Calculated properties

- the reaction AlH(CH3)2* → Al(CH3)2* + H* on Al-terminated RuAl(100) precovered with 1.9 chd per nm², 1.61 nm² cell, chd: 1,3-cyclohexadiene: r2SCAN+rVV10//rev-vdW-DF2 (remark: the same calculation in rev-vdW-DF2 missed its lab check on clean surfaces' barriers; the program warned about an electronic state; the clean surface's cell may differ in width) transition-state energy relative to that on the clean surface, both referenced to the gas phase -0.11 eV
- clean, dimerized Si0.5Ge0.5(100) with p(2x2) dimer buckling, Cl atom (in Cl3Ti; bonded to Ti) of reacted TiCl4 (split into Cl3Ti (on Ge and Si) and Cl (on Si)), coverage 0.82 per nm²: r2SCAN ΔSCF on r2SCAN+rVV10 geometries (remark: not checked against measurements; one random arrangement of the alloy; other products may be lower; less sure, as electrons probably drifted into a level that the hole pulls down) Cl 2p3/2 core-level shift (CLS) from the line of Cl bound to Ti in gas-phase TiCl4 -2.51 eV, electronic relaxation part of the chlorine 2p3/2 XPS shift, referenced to Cl attached to Ti in TiCl4 vapour -2.01 eV
- interstitial H near the HfO2/Si(001) interface, 0.5 Å into the Si from interface 2, the lower (001) face of Si against HfO2, bonded to 1 O at charge +1, bonded to 2 Hf at charge -1: DFT-HSE06 (remark: one site in one model; this method missed its lab check) A_iso(29Si) of the atom with the highest spin population, q = 0 -280.7 MHz
- fluorinated m-HfO2(001) with 7.6 bridging F/nm², O atom (bonded to H and C; donating an H bond to O) of intact adsorbed acetic acid, coverage 0.95 per nm²: PBEsol ΔSCF on r2SCAN+rVV10 geometries (remark: not checked against measurements; one of several forms of this termination; the surface is metastable, as it has a lower form) O 1s CLS vs. gaseous AcOH (O site bonded to H and C) -0.92 eV
- Ti(CH3CH(CH3)O)4(g) + N2H4(g) → Ti(CH3CH(CH3)O)3(NH2NH)(g) + CH3CH(CH3)OH(g): ωB97X-D3(BJ) length of the reacting Ti–O bond in the first reactant 1.80 Å, MBO(Ti–O) for the reacting bond in the first reactant 0.97, q_Hirshfeld(Ti) in the first reactant 0.60 e, d(H–N) of the reacting bond in the second reactant 1.02 Å, MBO of the reacting H–N bond in reactant 2 0.99
- β-phase Si3N4(0001) at coverages of 6.0 NH2 nm⁻² and 6.0 NH nm⁻², reaction N-H* + Ge(NMe2)4 → N-Ge(NMe2)3* + HNMe2 (first ligand exchange), 1.50 nm² cell: HSE06-D3(BJ)//r2SCAN+rVV10 (remark: r2SCAN+rVV10 missed its lab check on barriers) E_act (adsorbed reactants → TS) 2.03 eV, transition-state energy relative to the separated reactants 1.26 eV, Ea,rev (from adsorbed products) 2.12 eV, overall ΔE‡ including the desorption step (greatest rise from any state to any that follows it) 2.03 eV
- α-cristobalite SiO2(101) with a single-silanol density of 4.9 nm⁻², band of the symmetric C-H stretch of CH3 bonded to N (4 modes per cell) at the reacting site after the step Hf-O-H* + SiH(NMe2)3 → Hf-O-SiH(NMe2)2* + HNMe2 (earlier: HfCl4 binds at O-H and loses Cl as HCl, then H2O replaces the grafted group's Cl with OH, releasing HCl (three times)), 1.6 nm² cell: rev-vdW-DF2 (remark: such values missed their lab check in r2SCAN+rVV10; the product may have lower forms) ω_harm (intensity-weighted mean) 2892 cm-1
- MoS2, recoiling S atom, 2H polytype, bonded to 3 Mo, 150-atom cell at 0 K, at r2SCAN+rVV10's lattice, kicked about 3° off [0001], 47° from pointing at a bonded neighbour, on a line that passes 0.2 Å from the S atom 3.1 Å ahead, one trajectory after a recoil of 32.6 eV: PBEsol on r2SCAN geometries (remark: not checked against measurements) maximum potential energy along the trajectory relative to the perfect crystal 23.04 eV